Calculated properties

We ran r2SCAN with the gap of HSE06, with independent particles on Ga₄OSe₄ (P-3m1, #164) (gap: HSE06, wavelength: 230, period: 100, width: 30, height: 150) and found that its film's refractive index n at 230 nm is 2.99 and its film's extinction coefficient k at 230 nm is 1.32.